Calculated properties

We ran r2SCAN ΔSCF on r2SCAN+rVV10 geometries on a C atom (in C9H17N2O3Ti; bonded to H and 2 C; C-C 1.34 to 1.47 Å) of the adsorbed product of the step O-Ti(C5H5)(NMe2)2* + O3 → O-Ti(NMe2)2(C5H5O3)* (earlier: TiCp(NMe2)3 binds at O-H and loses NMe2 as HNMe2) on α-cristobalite SiO2(101) with 4.9 single silanols per nm² (coverage 0.61 per nm²) (remark: its lab check passed, but had no case like this; the product may have lower forms) and found that its E_B(C 1s) (adsorbate-free surface E_vac = 0, calibrated to one experimental line) is 290.40 eV. We ran PBEsol ΔSCF on r2SCAN+rVV10 geometries on a C atom (bonded to 3 H and O; one of 4 alike) of intact adsorbed Ti(OMe)4 on amorphous HfO2 with 6.7 OH per nm² (coverage 0.84 per nm²) (remark: its lab check passed, but had no case like this; one small patch, and a learned potential made the glass; a bond of the surface opens) and found that its E_B(C 1s) (adsorbate-free surface E_vac = 0, calibrated to one experimental line) is 290.50 eV.